DFT (PBE) gives SrAu3Si (space group I4mm) (no spin) a formation energy from the elements of -0.6 eV/atom.

DFT (PBE) gives Al5Cu2Ni7 (space group R-3m) a formation energy from the elements of -0.5 eV/atom.

r2SCAN+rVV10 predicts that Tl4HgTe3 (space group Iba2) has a formation energy from the elements of -0.3 eV/atom.

DFT (r2SCAN) predicts that B3Rh2Ru (space group P63/mmc) has a formation energy from the elements of -0.4 eV/atom.

DFT (PBE) gives carborundum (SiC) (space group Cm) a formation energy from the elements of 0.1 eV/atom. In the lab, SiC (phase not stated) shows a formation enthalpy of -65.3 kJ/mol (298 K).

DFT (PBE) gives B7Li (space group Cmmm) a formation energy from the elements of 0.0 eV/atom.

HSE06+D3 gives BaI6Pb2 (space group P-6m2) a formation energy from the elements of -1.1 eV/atom.

DFT (r2SCAN) predicts that NaSbTi (space group P4/nmm) has a formation energy from the elements of -0.5 eV/atom.